We ran r2SCAN+rVV10 with HSE06 band edges on the tetragonal bismuth oxyselenide (112)/cubic boron phosphide (111)A heterojunction, lattice match 2 and found that its valence band offset (Bi₂O₂Se relative to BP) is -0.762 eV and its conduction band offset (Bi₂O₂Se relative to BP) is -1.76 eV.
When the defect chalcopyrite zinc aluminum telluride (100)/zinc-blende zinc telluride (100) heterojunction is calculated with r2SCAN+rVV10 with HSE06 band edges, the valence band offset (ZnAl₂Te₄ relative to ZnTe) is -0.269 eV and the conduction band offset (ZnAl₂Te₄ relative to ZnTe) is -0.107 eV.
When the orthorhombic indium monosulfide (100)/titanium dioxide (101) [I4₁/amd] heterojunction is calculated with r2SCAN+rVV10 with HSE06 band edges, the valence band offset (InS relative to TiO₂) is 0.0952 eV and the conduction band offset (InS relative to TiO₂) is -1.61 eV.
We ran r2SCAN+rVV10 with HSE06 band edges on the trigonal barium antimonate (101̄2)/hexagonal copper scandium oxide (112̄0) heterojunction and found that its valence band offset (BaSb₂O₆ relative to CuScO₂) is -3.09 eV and its conduction band offset (BaSb₂O₆ relative to CuScO₂) is -1.88 eV.
We ran r2SCAN+rVV10 with HSE06 band edges on Pbca PdS2(001) on Pm-3m CsCl(110) and found that its valence band offset (PdS₂ relative to CsCl) is 1.51 eV and its conduction band offset (PdS₂ relative to CsCl) is -4.17 eV.
We ran r2SCAN+rVV10 with HSE06 band edges on the zinc-blende beryllium telluride (110)/cubic magnesium sulfide (100) heterojunction and found that its valence band offset (BeTe relative to MgS) is 1.37 eV and its conduction band offset (BeTe relative to MgS) is -0.0772 eV.
When the cubic cadmium sulfide (110)/orthorhombic lanthanum scandate (001) heterojunction is calculated with r2SCAN+rVV10 with HSE06 band edges, the valence band offset (CdS relative to LaScO₃) is 0.820 eV and the conduction band offset (CdS relative to LaScO₃) is -2.91 eV.
When the tetragonal barium orthoplumbate (110)/trigonal germanium dioxide (101̄0) heterojunction is calculated with r2SCAN+rVV10 with HSE06 band edges, the valence band offset (Ba₂PbO₄ relative to GeO₂) is 1.74 eV and the conduction band offset (Ba₂PbO₄ relative to GeO₂) is -1.28 eV.
When R-3m KNdTe2(0001) on P63/mmc BN(0001) is calculated with r2SCAN+rVV10 with HSE06 band edges (remark: 4f levels left out), the valence band offset (KNdTe₂ relative to BN) is 4.46 eV and the conduction band offset (KNdTe₂ relative to BN) is 0.537 eV.
When the orthorhombic Sr₂SnS₄(100)/cubic lead sulfide (110) heterojunction is calculated with r2SCAN+rVV10 with HSE06 band edges, the valence band offset (Sr₂SnS₄ relative to PbS) is -1.96 eV and the conduction band offset (Sr₂SnS₄ relative to PbS) is 1.19 eV.
When the hexagonal potassium arsenide (101̄0)/tetragonal copper gallium diselenide (103) heterojunction is calculated with r2SCAN+rVV10 with HSE06 band edges, the valence band offset (K₃As relative to CuGaSe₂) is 0.524 eV and the conduction band offset (K₃As relative to CuGaSe₂) is -0.111 eV.
When the trigonal silica(101̄0)/monoclinic indium tantalate (010) heterojunction is calculated with r2SCAN+rVV10 with HSE06 band edges, the valence band offset (SiO₂ relative to InTaO₄) is -0.0625 eV and the conduction band offset (SiO₂ relative to InTaO₄) is 2.44 eV.
We ran r2SCAN+rVV10 with HSE06 band edges on the cubic SrN₂O₆(110)/monoclinic zirconium triselenide (001) heterojunction and found that its valence band offset (SrN₂O₆ relative to ZrSe₃) is -2.94 eV and its conduction band offset (SrN₂O₆ relative to ZrSe₃) is 1.90 eV.
We ran r2SCAN+rVV10 with HSE06 band edges on Fm-3m K2PtCl6(110) on Pm-3m BaSnO3(110) and found that its valence band offset (K₂PtCl₆ relative to BaSnO₃) is -0.658 eV and its conduction band offset (K₂PtCl₆ relative to BaSnO₃) is -0.318 eV.
We ran r2SCAN+rVV10 with HSE06 band edges on the zircon-type zirconium silicate (100)/cubic germanium telluride (110) heterojunction and found that its valence band offset (ZrSiO₄ relative to GeTe) is -4.59 eV and its conduction band offset (ZrSiO₄ relative to GeTe) is 1.61 eV.
When the rhombohedral Y₆WO₁₂(011̄2)/tetragonal platinum(II) sulfide (110) heterojunction is calculated with r2SCAN+rVV10 with HSE06 band edges, the valence band offset (Y₆WO₁₂ relative to PtS) is -2.65 eV and the conduction band offset (Y₆WO₁₂ relative to PtS) is 0.202 eV.